- rearranged form of amorphous HfO2 with F, then modified (added HF: 0.8 per nm²), recoil ejection of OH from the surface, single 11.13 eV recoil event, entire OH fragment knocked perpendicularly away from the surface, initially held by 2 O–Hf bonds with its O atom 2.52 Å lower than the highest atom, lateral cell area 1.19 nm², 0 K: r²SCAN molecular dynamics (remark: a learned potential made the glass) sphere-integrated magnetic moment on the OH fragment after 50.85 fs 0.53 Bohr magnetons, sphere-integrated magnetic moment on the OH fragment after 64.22 fs 0.54 Bohr magnetons